Computed values

Task: estimate the r2SCAN result for ordered Al-for-Si substitution (1 per 16 Si sites) in Si (space group Fd-3m, cubic) (neutral Si15Al cell of symmetry F-43m, in shear on (111) along [11-2], other stresses relaxed).
Answer: Si-Al bond length (most elongated bond of this type) under a shear strain of 0% 2.415 Å, Si-Al bond length (most elongated bond of this type) under a shear strain of 1.4% 2.416 Å, Si-Al bond length (most elongated bond of this type) under a shear strain of 3.5% 2.420 Å, Si-Al bond length (most elongated bond of this type) under a shear strain of 7% 2.428 Å, Si-Al bond length (most elongated bond of this type) under a shear strain of 10.5% 2.436 Å and Si-Al bond length (most elongated bond of this type) under a shear strain of 14% 2.444 Å